Calculated properties

We ran r²SCAN+rVV10 on a neutral $\mathrm{V_{Hg}}$ center in HgBrCl (space group Pnma, no. 62) and found that its change in net magnetic moment per vacancy is 0.00 μ_B.

We ran r2SCAN meta-GGA on the (01$\bar{1}$5) face of Sr$_{2}$Mg$_{2}$ON$_{2}$ (space group R$\bar{3}$m, no. 166) and found that its E$_{vac}$ − E$_{VBM}$ is 3.0 eV.

When Sc$_{2}$SiO$_{5}$ (space group C2/c, no. 15) (ion: Cu, by: interstitial, directions: 1) is calculated with HSE06 (on a learned potential's structures, which DFT didn't relax again where its forces were small, with any size correction from that potential's own relaxations, and in HSE06's lattice), the HSE06 migration barrier of interstitial Cu along the lowest-energy path is 0.99 eV.

We ran r2SCAN meta-GGA on the (01-12) surface of ZnSi(BO3)2 (space group R-3) and found that its surface energy per unit area is 1.2 J/m^2.